La5Ru19P12 [P-62m], (21-30) surface, LaRu-terminated, with LaP beneath
functional: r²SCAN
E_vac − E_F: 3.16 eV